BaAu2SiSe4 (space group I222) / DFT-PBEsol / polycrystalline shear wave velocity 1.183 km s⁻¹ / Debye temperature from elastic wave velocities 133.4 K
CoCrP2 (space group P2_1/m), Fe dopant on a Co site (Fe_Co), Fe doping level: 12.5% / hybrid DFT (HSE06) / near-Fermi-level density of states (DOS, window half-width ≈ 0.4 eV) 0.346 states/eV per atom